* CdGeN2 (I-42d), +1.6% biaxial strain in the (001) plane, other dimensions held: DFT (PBEsol) energy relative to the unstrained structure 6.854 meV per atom, mean in-plane stress σ_∥ (positive = tensile) 5.314 GPa
* rhombohedral Zn2AlIn3O8 (#166): DFT (r2SCAN) static k value 11.0
* monoclinic Ta6O (#12), at a pressure of 10 GPa: DFT (r2SCAN) calculated electronic band gap 0.00 eV
* monoclinic CSi3 (#8): DFT (r2SCAN) mass density 2.750 g/cm3, average nearest-neighbour interatomic distance 2.017 Å, a-axis length 11.35 Å, b lattice parameter 3.407 Å, cell parameter along the c axis 6.102 Å, conventional unit cell angle β 99.88 degrees
* LuInSe2 (Amm2): SevenNet-0 (machine-learned potential) (remark: doubtful: it relaxed to a cell whose proportions differ from the given one's by over 8%) softest optical mode frequency at q = 0 (negative if unstable) 30.26 cm⁻¹
* PdNiO2 (R-3m), +1% biaxial strain in the (0001) plane: WC softest optical mode frequency at q = 0 (negative if unstable) 143.5 cm⁻¹
* monoclinic Ca4Pd4ZnHg (#12): DFT (r2SCAN) (remark: without LO-TO splitting) top zone-centre optical mode 216 cm⁻¹
* tetragonal AgCuZnSiSe4 (#82): PET-OMat-S (machine-learned potential) (remark: without LO-TO splitting) top zone-centre optical mode 367 cm⁻¹
* hexagonal Zr2AgAuZn2 (#187), at a pressure of 2.5 GPa: hybrid DFT (HSE06) softest optical mode frequency at q = 0 (negative if unstable) 81.28 cm⁻¹
* cubic Zr2MoAu (#225), (001)-plane biaxial strain: +3%: hybrid DFT (HSE06) average DOS within approximately ±0.2 eV of the Fermi level 0.742 states/eV per atom, mean Fermi speed 4.118 10⁵ m/s, energy relative to the unstrained structure 21.58 meV per atom, mean in-plane stress σ_∥ (positive = tensile) 6.289 GPa
* wurtzite GaN (P63mc): DD-r²SCANH calculated electronic band gap 3.69 eV; vs experiment: band gap = 3.4 eV (hexagonal)
* hexagonal SrAuP (#187): PET-OMAD-S (machine-learned potential) (remark: without LO-TO splitting) top zone-centre optical mode 240 cm⁻¹